InAl4SbAs4 [R3m]
functional: MS2
volume per atom: 25.2 Å3/atom

Cs4AuI2Cl [P2/m]
functional: WC
remark: doubtful: it includes the strain energy of another functional's geometry
E_f: -1.37 eV atom⁻¹